First-principles data

compound	symmetry	case	method	remark	work function Φ [eV]
BaFe<sub>2</sub>Si<sub>2</sub>	No. 139	(100) face, t<sub>film</sub> = 8.1 Å	HSE12	doubtful	3.3
CaPd<sub>2</sub>In<sub>7</sub>	No. 139	(100) face, t<sub>film</sub> = 9.2 Å	r²SCAN+SOC	-	4.1
BaMgGa<sub>3</sub>	-	(100)-cut slab, t ≈ 14 Å, outermost Ga atoms replaced with Sn	HISS	-	3.8
Mn<sub>2</sub>Ga<sub>2</sub>Sn	-	(0001)-cut slab, ~15 Å thick, indexed on the ordered crystal's axes, outermost Ga replaced by Pb	WC	-	3.9